1. InGaZnO<sub>4</sub> (amorphous), O atom (neighbours Ga at 2.05 Å (which has 6 O), Zn at 2.05 Å (5 O), Ga at 2.09 Å (4 O), In at 2.15 Å (5 O); 2.85 Å from the defect) at an O vacancy (charge 0; the missing O was bonded to 2 Ga and 1 Zn; nearest metals Ga at 1.6 Å, Zn at 1.6 Å, Ga at 1.7 Å, Zn at 3.1 Å and In at 3.3 Å): DFT (r2SCAN) (remark: such values missed their lab check; a learned potential made the glass) electric quadrupole coupling constant C_Q of the O-17 nucleus 2.74 MHz, EFG asymmetry parameter η 0.36